| crystal | space group | system | method | remark | result |
|---|---|---|---|---|---|
| VPbLa₃O₈ | Cmcm | - | DFT (r2SCAN) | - | largest on-site spin moment 0.000 μB |
| ReVSe₄ | P6̄m2 | P = 4.5 GPa | rev-vdW-DF2 | - | mean atomic volume 18.2 A^3/atom |
| TiZrSr₂O₆ | P4/mmm | - | DFT-PBE | - | frequency of the lowest Γ-point optical mode (negative values denote imaginary frequencies) -273.6 cm-1 |
| SnReS3Se | P3m1 | at 0.5 GPa | rVV10 | - | unit-cell edge length a 3.621 angstrom; unit cell dimension c 11.53 angstrom; theoretical density 6.090 g/cc; average nearest-neighbor distance ⟨dNN⟩ 2.547 angstrom; shortest bond length from Sn to its first coordination sphere 2.592 angstrom; maximum distance from Sn to its first-shell neighbors 2.697 angstrom |
| Al3Co | Pm-3m | - | PET-OMat-S (machine-learned potential) | - | bulk modulus B 132 GPa |
| V₅ZrCN₅ | P3m1 | in the unit cell of ZrNb₅CN₅ | DFT (r2SCAN) | - | electronic density of states near the Fermi level (within about 0.4 eV) 0.525 states/eV per atom |
| Pb₂SSe | Pmm2 | P = 1.5 GPa | PBE+rVV10L | doubtful: it includes the strain energy of another functional's geometry | relative enthalpy ΔH vs. the P4/nmm polymorph 3.66 meV/atom |
| Be₂CdN₂ | P3̄m1 | in the unit cell of MgBe₂N₂ | GW (G0W0 from LDA) | - | theoretical smallest direct gap 5.378 eV |
| AgKH₂S₂ | P4̄m2 | P = 8 GPa | HSE06@PBE | - | theoretical energy gap 1.40 eV |
| L12 Au₃Ni | Pm3̄m | +1.5% [110] uniaxial strain | DFT-PBEsol | - | theoretical density 17.20 g/cc; average nearest-neighbor distance ⟨dNN⟩ 2.800 angstrom; shortest bond length from Au to its first coordination sphere 2.800 angstrom; maximum distance from Au to its first-shell neighbors 2.849 angstrom; mean transverse normal strain -0.631 % |
| CuI (copper iodide) | - | 2D sheet, uniaxial strain εyy = -3%, y in-plane and ⊥ shortest lattice vector | HSEsol | - | VBM depth below vacuum 5.69 eV |
| LiNaS₂ | P3m1 | - | DFT-PBE | - | mean atomic volume 19.9 A^3/atom |
| Ge₂Bi₂Te₅ | R3m | - | rev-vdW-DF2 | - | mean atomic volume 31.8 A^3/atom |
| Al₂GaN₃ | Cmc2₁ | -0.8% equibiaxial strain in (001) | MACE-MPA-0 (machine-learned potential) | - | strain energy per atom 1.903 meV/atom; direction-averaged in-plane stress σip (positive for tension) -3.513 GPa |
| In₃Ru | P4₂/mnm | - | HSE06@PBE | - | theoretical energy gap 0.63 eV |
| Mg7MnAs4 | P-42m | - | DFT (LDA) | - | theoretical energy gap 0.00 eV |